We ran HSE on a (010)-oriented MgCd2STe2 surface (Imm2) (6.6 Å thick) and found that its EA is 3.52 eV.

When a (11-20)-oriented Pb2CdSeTe2 surface (P3m1) (10.9 Å thick) is calculated with BLYP, the EA is 3.56 eV.

We ran HISS+SOC on the (110) surface of In2PBi (I-42d) (6.7 Å film) and found that its EA is 4.22 eV.

We ran HISS+SOC on the (100) surface plane of Cs2TlSb (cesium thallium antimonide) (Imm2) (9.2 Å thick) and found that its EA is 1.05 eV.

We ran MS1 on the (100) surface plane of HgZn2Te3 (mercury zinc telluride) (I-4m2) (4.4 Å thick) and found that its EA is 3.46 eV.

We ran HSE on the (100) surface of RbIO2F2 (Pca21) (4.2 Å film) and found that its EA is 1.91 eV.

We ran HSE on the (110) surface plane of ZnHfN2 (zinc hafnium nitride) (I-42d) (5.0 Å thick) and found that its EA is 2.31 eV.

We ran r²SCAN on a nanosheet of Cu2ZrS3 (copper zirconium sulfide) and found that its EA is 4.60 eV.

When a (010)-oriented cesium selenide surface (Fdd2) (9.6 Å thick) is calculated with PBEsol+D3(BJ), the EA is 1.00 eV.

We ran GGA-PBEsol on the (100) surface of Ag2SnSTe2 (Cmc21) (19.9 Å film) and found that its EA is 4.69 eV.

We ran r²SCAN on a (100)-oriented BaAgSF surface (P4/nmm) (12.6 Å thick) and found that its EA is 2.30 eV.

When a (001)-oriented InHBr surface (C2/m) (4.5 Å thick) is calculated with GGA-PBEsol, the EA is 2.65 eV.

We ran r2SCAN+D3(BJ) on a nanosheet of TiPtSe4 (titanium platinum selenide) (C2/m) (2 ML) and found that its EA is 4.94 eV.

When a (100)-oriented uranium trioxide surface (P2_12_12_1) (13.0 Å thick) is calculated with r2SCAN+rVV10, the EA is 5.15 eV.

We ran HSE on the (010) surface of CuCd2InSe4 (Cm) (6.3 Å film) and found that its EA is 4.01 eV.

When the (110) surface of Ga4SiO8 (C2/m) (8.5 Å film) is calculated with TM, the EA is 5.00 eV.